DFT results

crystal  theory  Mo-C distance in the transition state (breaking bond) [Å]  magnitude of the transition state's imaginary frequency (rigid slab) [cm-1]  net Bader charge on the adsorbate in the transition state [e]  zero-point correction to the forward barrier [eV]
reaction MoCp(CO)(NO)* → MoCp(NO)* + CO* on Mo(110)  rev-vdW-DF2  2.98  49  -1.62  0.00